Simulation summary

At the PBEsol level, In<sub>4</sub>GaAs<sub>3</sub>Sb<sub>2</sub>(010) [Cm] (film 6.6 angstroms in thickness) shows an electron affinity of 4.57 eV.
According to r²SCAN, Ru incorporated on the Ni sublattice in LaNiO<sub>3</sub> [R-3c] (25% Ru-doped) (remark: doubtful) has a maximum site-projected spin moment of 1.767 μB.
According to r²SCAN, the (111) surface of Cu3Zn [Pm-3m] (6.3 Å film) has an avg. NN distance r<sub>NN</sub> of 2.543 Å, an extent of the slab's atomic coordinates along the surface normal of 4.457 Å and a shortest interatomic distance of 2.537 Å.
According to HSE06, Se incorporated on the O sublattice (site 4 of 4) in orthorhombic LaTaO<sub>4</sub> (12.5% Se-doped) has a length of lattice vector a of 3.930 Å, a b of 16.51 Å, a c-axis lattice parameter of 5.783 Å, an average bond length at the dopant site (2 nearest neighbors) of 2.727 Å and a volumetric strain based on volume per atom of 12.78 %.
According to PBEsol, AuInSn<sub>2</sub>(11-20) [R3m] (film 6.5 angstroms in thickness) has a surface energy per unit area of 0.44 J m-2.
At the TM level, CaAg<sub>2</sub>S<sub>2</sub>(11-20) [P-3m1] (film 4.1 angstroms in thickness) shows an electron affinity of 3.44 eV.
At the r²SCAN level, Au incorporated on the Mg sublattice in MgMoN<sub>2</sub> [P6<sub>3</sub>/mmc] (1 out of 8) shows a length of lattice vector a of 2.924 Å, a c-axis lattice parameter of 10.72 Å, an average bond length at the dopant site (6 nearest neighbors) of 2.305 Å and a volumetric strain based on volume per atom of 2.877 %.
According to r²SCAN, Ti<sub>3</sub>Ir<sub>2</sub>NiInAl<sub>2</sub>(010) [Amm2] (film 18.7 angstroms in thickness) has an avg. NN distance r<sub>NN</sub> of 2.529 Å, an extent of the slab's atomic coordinates along the surface normal of 17.21 Å and a shortest interatomic distance of 2.388 Å.
At the HSE06 level, a neutral Hf antisite on the Zr site (site 4 of 5) in HfZr<sub>5</sub>NbN<sub>7</sub> [R3m] (42-atom simulation cell, with respect to the elemental phases) (remark: doubtful: it includes the strain energy of another functional's geometry) shows a ΔE<sub>f</sub> of 0.15 eV.
According to r²SCAN, NiCu<sub>6</sub>Zn [P4/mmm] has a near-Fermi-level density of states (DOS, window half-width ≈ 0.4 eV) of 0.347 states/eV per atom.
According to r²SCAN, a neutral vacant Fe site in Fe<sub>4</sub>AlSi<sub>3</sub> [P4/mmm] (supercell size: 32 atoms) has an average outward movement of the atoms coordinating the defect site of -0.010 Å and a maximum host-atom displacement Δr<sub>max</sub> of 0.087 Å.
According to r²SCAN, a thin (100)-oriented layer of BaRh<sub>2</sub>GeP (thickness t ≈ 8 Å) has a near-Fermi-level density of states (DOS, window half-width ≈ 0.2 eV) of 0.492 states/eV per atom.
At the PBEsol level, a neutral Si antisite on the Pd site (11-fold site) in BaPd<sub>6</sub>Si<sub>4</sub> [P-6m2] (33-atom simulation cell, with respect to the elemental phases) shows a ΔE<sub>f</sub> of 1.97 eV.
According to HSE06, V<sub>3</sub>Ga<sub>2</sub>(100) [P4/mbm] (film 13.0 angstroms in thickness) has an electron work function of 4.29 eV.
At the r²SCAN level, a neutral vacant P site (next to 4 In) in In<sub>5</sub>AlP<sub>2</sub>As<sub>4</sub> [Cm] (supercell size: 36 atoms) shows an average outward movement of the atoms coordinating the defect site of -0.214 Å and a maximum host-atom displacement Δr<sub>max</sub> of 0.688 Å.
At the LDA level, a neutral S vacancy (site 3 of 4) in TaNb2MoS8 [Pmm2] (24-atom cell, from the pure elements) (remark: doubtful: it includes the strain energy of another functional's geometry) shows a ΔE<sub>f</sub> of 3.77 eV.
According to HSE12s+SOC, LaTlSeTe [R3m] has a calculated minimum vertical band gap of 2.255 eV and a hole conductivity effective mass (directional harmonic mean) of 0.261 m_0.
At the r2SCAN+SOC level, the (100) facet of Cs2IrCl4Br2 [I4/mmm] (3.7 Å thick layer) (remark: doubtful) shows an electron affinity of 5.64 eV.
At the BEEF-vdW level, Ca<sub>2</sub>CuGe<sub>2</sub> [C2/m] shows a near-Fermi-level density of states (DOS, window half-width ≈ 0.4 eV) of 0.349 states/eV per atom.
According to r²SCAN, Ca<sub>3</sub>MnGa<sub>3</sub>Ge<sub>2</sub>(10-10) [P-62m] (film 6.0 angstroms in thickness) has a surface energy per unit area of 1.06 J m-2.
At the HISS level, a 2D slab of W<sub>2</sub>S<sub>3</sub>Te [P2/m] (3-layer) (remark: doubtful) shows an electron affinity of 3.33 eV.
At the r²SCAN level, the (11-20) surface of Co3Cu [R-3m] (3.7 Å film) shows an avg. NN distance r<sub>NN</sub> of 2.321 Å, an extent of the slab's atomic coordinates along the surface normal of 2.432 Å and a shortest interatomic distance of 2.208 Å.
At the MS-B86bl level, Au<sub>2</sub>Ag<sub>3</sub>(010) [Immm] (film 4.1 angstroms in thickness) (remark: doubtful) shows an electron work function of 4.57 eV.
According to r²SCAN, the (101) surface of PdAg4Zn5 [P4/mmm] (6.0 Å film) has an electron work function of 4.11 eV.
At the SCAN+rVV10 level, a 2D slab of Hf<sub>2</sub>Zr<sub>2</sub>S<sub>5</sub>Te<sub>3</sub> [Pm] (2-layer) shows a near-Fermi-level density of states (DOS, window half-width ≈ 0.2 eV) of 0.092 states/eV per atom.
At the r2SCAN+SOC level, Si incorporated on the Bi sublattice (9-fold site) in Ba<sub>10</sub>Bi<sub>4</sub>O<sub>3</sub> [I4/mmm] (1 out of 8) shows a near-Fermi-level density of states (DOS, window half-width ≈ 0.4 eV) of 0.432 states/eV per atom.
According to PBEsol, a neutral vacant Ga site in GaAl<sub>7</sub>N<sub>8</sub> [Amm2] (64-atom simulation cell, with respect to the elemental phases) has a ΔE<sub>f</sub> of 6.04 eV.
According to PET-MAD-S 1.6 (machine-learned potential), La<sub>2</sub>Pd<sub>3</sub>AgP<sub>4</sub> [P-4m2] has a B<sub>0</sub> of 107 GPa.
At the r²SCAN level, the (001) surface of Mn2Ni4Zn3 [C2/m] (22.1 Å film) (remark: doubtful: it includes the strain energy of another functional's geometry) shows a surface energy per unit area of 1.72 J m-2.
According to PET-OMat-S (machine-learned potential), Sn<sub>2</sub>Si<sub>5</sub>C [Pm] has a B<sub>0</sub> of 78 GPa.
According to r²SCAN, Sc<sub>2</sub>Rh<sub>6</sub>B(111) [Fm-3m] (film 4.6 angstroms in thickness) has an avg. NN distance r<sub>NN</sub> of 2.198 Å, an extent of the slab's atomic coordinates along the surface normal of 2.302 Å and a shortest interatomic distance of 2.049 Å.
According to LDA, a neutral Cu antisite on the Ag site in Ag<sub>2</sub>CuAl<sub>9</sub> [P-3] (supercell size: 36 atoms) has a near-Fermi-level density of states (DOS, window half-width ≈ 0.4 eV) of 0.355 states/eV per atom.